Simulation summary

compound & system & method & remark & relative Gibbs energy of the pre-reactive complex (25 °C, separated reactants as zero) [kJ mol⁻¹] & Gibbs energy of activation Δ‡G from separated reactants (gallium–oxygen bond cleavage, T = 25 °C) [kJ mol⁻¹] & Gibbs free energy change from the separated reactants to the product complex at 25 °C [kJ mol⁻¹] \\
\hline
aqueous cleavage of the Ga-O bond of Ga(OH)2(H2O)-OSn(OH)3 (a cluster model of an oxide of In, Ga, Zn or Sn, such as IGZO or ITO) by acid hydrolysis with H3O⁺ & reactants plus 3 explicit H2O, etchant conc. 1 M, hydrolysis route & ωB97M-V/C-PCM//B3LYP-D4 & this method missed its lab check; includes the metal's uptake of water; the metal may hold too few waters; forms with a further bridge, which can be much lower, were left out & -77.8 & -13.7 & -30.3 \\